Cr2 Mo1 O6 in P2_12_12 by r2SCAN+U => volume 10.2 Å3/atom